B2 BeTi, r2SCAN structure / HSE06 + Boltzmann transport with a constant mean free path (remark: the same calculation in r2SCAN missed its lab check; it may really have a gap in this method) / ordinary weak-field Hall coefficient at 295 K (negative if electron-like): 18.2 ×10⁻¹⁰ m³/C